DFT results

OH-terminated amorphous SiO2 (4.1 OH nm⁻²), tricarbonyl(1,3-cyclohexadiene)ruthenium adsorbed on a full inhibitor layer of trimethoxy(propyl)silane (bound by Si(nPr)(OMe)3 + H* → SiC5H13O2* + CH4O; 2.8 per nm²), simulation cell cross-section 1.45 nm² by ωB97M-V//r2SCAN+rVV10 (remark: not checked against measurements; one patch of a glass that a learned potential made; the slab has a lower form) → molecular adsorption energy (negative if bound) -0.66 eV